Crystal & Case & Functional & Remark & out-of-plane polar cation–anion displacement δ_z in cation plane 25 [Å] \\
\hline
MFM capacitor at 0 V (ferroelectric: tetragonal P4mm PbTiO3 (001), both electrodes: Pt (001)) & 25 cation planes thick, ending in TiO2, fcc Pt strained to fit the film, abrupt single-domain model, planes counted from the interface that the polarization points away from & r2SCAN+rVV10 & not checked against measurements & 0.41 \\